Calculated properties

Compound & Case & Method & Remark & Result \\
\hline
aqueous cleavage of the Si-N bond of Si(NH2)3-NHSiH3 (a cluster model of silicon nitride) by water (helped by acetic acid) & 1 M etchant, 3 more waters treated explicitly, associative channel & ωB97M-V/SMD//B3LYP-D4 & this method missed its lab check & Gibbs energy of the fourth transition state relative to the separated reactants (Si-N breaks, 25 °C) -4.0 kJ/mol; Gibbs energy of the product complex relative to the separated reactants (25 °C) -102.4 kJ/mol \\
the aqueous cleavage of the Zr-O bond of ZrF3-OZr(OH)3 (a cluster model of ZrO2) by H2O2 (keeping its O-O bond) & 3 further explicit waters, etchant at 1 mol/L, a path on which the metal first binds the new group & LC-ωPBE-D3(BJ)/SMD//B3LYP-D4 & this method missed its lab check; includes the metal's uptake of water; the metal may hold too few waters; forms with a further bridge, which can be much lower, were left out & Gibbs energy of the fourth transition state relative to the separated reactants (2 H transfers, 25 °C) -53.5 kJ/mol; Gibbs energy of the fourth intermediate relative to the separated reactants (with the bond whole and a new group other than water on the metal, 25 °C) -56.5 kJ/mol; Gibbs energy of the fifth transition state relative to the separated reactants (Zr-O breaks, 25 °C) -50.1 kJ/mol; Gibbs energy of the product complex relative to the separated reactants (25 °C) -85.4 kJ/mol \\
the aqueous cleavage of the Si-O bond of SiF3-OSiH3 (a cluster model of SiO2) by NH3 & 3 further explicit waters, etchant at 1 mol/L, associative path & ωB97M-V/SMD//B3LYP-D4 & this method missed its lab check & Gibbs energy of the fourth transition state relative to the separated reactants (Si-O breaks, 25 °C) 21.3 kJ/mol; Gibbs energy of the product complex relative to the separated reactants (25 °C) 0.5 kJ/mol \\
Si-N bond breaking by HF(aq) plus H$_{3}$O⁺(aq) in SiBN modeled as a Si(NH$_{2}$)$_{3}$-NHBH$_{2}$ cluster & associative reaction path, 1 M etchant as a preformed complex, 3 added explicit waters & PBE0-D3(BJ)/SMD//B3LYP-D4 & this method missed its lab check & Gibbs energy of the fourth transition state relative to the separated reactants (Si-F forms, 25 °C) -74.0 kJ/mol; Gibbs energy of the fourth intermediate relative to the separated reactants (adduct, 25 °C) -160.0 kJ/mol; Gibbs energy of the fifth transition state relative to the separated reactants (Si-N breaks and 2 H transfers, 25 °C) -44.8 kJ/mol; Gibbs energy of the product complex relative to the separated reactants (25 °C) -159.9 kJ/mol \\
the aqueous cleavage of the Ge-O bond of GeF3-OSiH3 (a cluster model of SiGe's oxide) by water & 3 further explicit waters, in pure water, associative path & r2SCAN-D4/SMD//B3LYP-D4 & this method missed its lab check & Gibbs energy of the fourth transition state relative to the separated reactants (Ge-O breaks, 25 °C) -12.7 kJ/mol; Gibbs energy of the product complex relative to the separated reactants (25 °C) -36.5 kJ/mol \\
aqueous cleavage of the Si-O bond of SiF3-OSi(CH3)3 (a cluster model of a silylated oxide or low-k film) by acid hydrolysis with H3O⁺ & 1 M etchant, 3 more waters treated explicitly, associative channel & LC-ωPBE-D3(BJ)/SMD//B3LYP-D4 & this method missed its lab check; the vibrations don't confirm a saddle & Gibbs energy of the fourth transition state relative to the separated reactants (Si-O breaks, 25 °C) 77.1 kJ/mol \\
aqueous cleavage of the Si-F bond of Si(OSiH3)3-F (a cluster model of fluorinated SiO2) by water & associative pathway in pure water, 3 extra explicit H2O & ωB97M-V/C-PCM//B3LYP-D4 & this method missed its lab check & Gibbs energy of the fourth transition state relative to the separated reactants (Si-F breaks and 2 H transfers, 25 °C) 85.1 kJ/mol; Gibbs energy of the product complex relative to the separated reactants (25 °C) 40.0 kJ/mol \\
Si–N bond cleavage by HF together with H$_{3}$O⁺ in the silicon nitride cluster model Si(NH$_{2}$)$_{2}$(OH)-NHSiH$_{3}$ in aqueous solution & associative reaction path, 1 M etchant as a preformed complex, 3 added explicit waters & ωB97M-V/SMD//B3LYP-D4 & this method missed its lab check & Gibbs energy of the fourth transition state relative to the separated reactants (3 H transfers, 25 °C) -77.1 kJ/mol; Gibbs energy of the fourth intermediate relative to the separated reactants (adduct, 25 °C) -136.3 kJ/mol; Gibbs energy of the fifth transition state relative to the separated reactants (Si-N breaks, 25 °C) -112.5 kJ/mol; Gibbs energy of the product complex relative to the separated reactants (25 °C) -146.1 kJ/mol \\